At the HSE level, WSn3S3Se5 (space group P3m1, no. 156) shows a calculated band gap E_g of 0.00 eV. At the DD-r²SCANH level, PbI2 (space group Cmc21, no. 36) shows a calculated band gap E_g of 3.41 eV. Experimentally, PbI2 (P-3m1) has a band gap of 2.32 eV (298 K, direct).